First-principles data

## Y2CI2 (P-3m1, no. 164), freestanding sheet, 1 monolayer
optB86b-vdW results
ionization potential (IP): 5.2 eV

## ordered GaSe0.5S0.5 (P-3m1, no. 164), freestanding sheet, 1 monolayer
PBEsol+D3(BJ) results
remark: doubtful
ionization potential (IP): 5.9 eV

## Sb4SSeTe4, neutral tellurium-site vacancy (site 1 of 4) in a sheet, supercell size: 20 atoms
PBEsol results
remark: doubtful
ionization potential (IP): 4.5 eV

## TeSe2, sulfur atom occupying a selenium lattice site in a sheet, on 1 of 24 sublattice sites
r2SCAN results
ionization potential (IP): 5.8 eV

## radium telluride, thin film exposing the (110) face, thickness of about 13 Å, with substitution of the outermost Ra by Ba
PBEsol results
ionization potential (IP): 3.9 eV

## BaYCuSe3 (010) (P21/m, no. 11), film thickness 6.1 Å
HISS results
ionization potential (IP): 5.2 eV

## ScSbTe3 (010) (Pnma, no. 62), film thickness 6.3 Å
HSE06 results
ionization potential (IP): 5.5 eV

## H4NI (P4/nmm), sheet, 1 layer
rVV10 results
ionization potential (IP): 6.7 eV

## thallium nitrite (10-10) (P3121, no. 152), film thickness 11.1 Å
r2SCAN results
ionization potential (IP): 5.5 eV

## Rb2RhCo2S4 (110) (Fmmm, no. 69), film thickness 4.9 Å
HSE06 results
ionization potential (IP): 3.4 eV

## bismuth selenoiodide (010) (Pnma, no. 62), film thickness 8.5 Å
LDA results
ionization potential (IP): 6.0 eV
measured: BiSeI (Pnma): ionisation energy = 6.3 eV (approximate, BiOI contamination on sample surface)

## Na2CrO4 (I-42m), (100) surface, 5.5 Å film
HSE06 results
ionization potential (IP): 7.4 eV

## GeSi2 (100) (P21/m, no. 11), H-terminated 11.0 Å slab
HISS results
ionization potential (IP): 5.5 eV

## WMoSTe3 (P21/m, no. 11), freestanding sheet, 1 monolayer
TPSS results
remark: doubtful
ionization potential (IP): 5.2 eV

## LaAgOSe (100) (P4/nmm, no. 129), film thickness 10.2 Å
TASK results
ionization potential (IP): 3.4 eV

## ScInTe3 (Cmc21, no. 36), freestanding sheet, 2-layer
r2SCAN results
ionization potential (IP): 5.4 eV

## Ba2Pt3 (Cmce), (110) surface, 4.9 Å film
r2SCAN results
ionization potential (IP): 3.1 eV

## digallium pentatelluride (101) (I4/m, no. 87), film thickness 15.4 Å
N12-SX results
ionization potential (IP): 5.4 eV

## SrLaAgSe3 (010) (P21/m, no. 11), film thickness 8.5 Å
mBEEF results
ionization potential (IP): 5.3 eV

## mercury selenide (Pnma, no. 62), freestanding sheet, 1 monolayer
HSE06+D3 results
ionization potential (IP): 5.6 eV
measured: HgSe (F-43m): ionisation energy = 5.8 eV (photoelectric threshold)

## Mo2Se3Te (C2/m), sheet, 1 layer
vdW-DF-cx results
remark: doubtful
ionization potential (IP): 5.5 eV

## EuH2 (Pnma), (001) surface, 6.9 Å film
r2SCAN results
ionization potential (IP): 2.1 eV

## Cd2SnSiP4 (I-4), (100) surface, 5.8 Å film
HSE06 results
ionization potential (IP): 5.0 eV

## MgNb2S4 (001) (Pnnm, no. 58), film thickness 6.7 Å
HISS results
ionization potential (IP): 4.5 eV

## CsMgI3 (P63/mmc), (10-10) surface, 14.1 Å film
HSE06 results
ionization potential (IP): 5.9 eV

## Al6AsSb5 (C2), (100) surface, 19.3 Å film
PBEsol+D3 results
ionization potential (IP): 4.8 eV

## CdI2 (R-3m), sheet, 3 layers
r2SCAN+D3(BJ)-ATM results
ionization potential (IP): 6.6 eV

## gallium(III) sulfide, freestanding sheet
r2SCAN+rVV10 results
ionization potential (IP): 6.9 eV

## Ca3W2N6 (I4/mmm), (101) surface, 7.6 Å film
PBEsol results
ionization potential (IP): 4.4 eV

## Rb2PbO3 (Pnma), (110) surface, 7.9 Å film
PBEsol results
ionization potential (IP): 4.3 eV

## Ga2S2Te (Cc), (010) surface, 10.4 Å film
r2SCAN results
ionization potential (IP): 5.6 eV

## SrHI, sheet
r2SCAN results
ionization potential (IP): 6.8 eV